DFT results

* silicon, F interstitial defect complexed with a F interstitial defect, charge 0, C2h symmetry, local vibrational mode: the highest of 2 found about its light atoms: r²SCAN (remark: further local modes may be missing) harmonic wavenumber 607 cm-1, harmonic wavenumber (64-site cell, one k-point) 574 cm-1
* α-cristobalite SiO2(101) with a single-silanol density of 4.9 nm⁻², band of the Si-O stretch of OH bonded to Hf and Si (mixed with the motion of the slab's own bonds; one mode per cell) at the reacting site after the step Hf-O-H* + HfCl4 → Hf-O-HfCl3* + HCl (earlier: HfCl4 binds at O-H and loses Cl as HCl, then H2O replaces the grafted group's Cl with OH, releasing HCl (three times)), cell area 1.6 nm²: r2SCAN+rVV10 (remark: such values missed their lab check in r2SCAN+rVV10; the product may have lower forms; less sure, as it couples to atoms that were held) harmonic wavenumber 819 cm-1, harmonic wavenumber with D in place of H 791 cm-1
* bare β-Si3N4(0001), band of the N-C stretch of CH3 bonded to N (mixed with the rock of CH3 bonded to C; the higher in wavenumber of 2 such; one mode per cell) at the reacting site after the step Hf(NEtMe)4 → Hf(NEtMe)3* + NEtMe*, 1.5 nm² cell: rev-vdW-DF2 (remark: such values missed their lab check in r2SCAN+rVV10; the product may have lower forms) harmonic wavenumber 1006 cm-1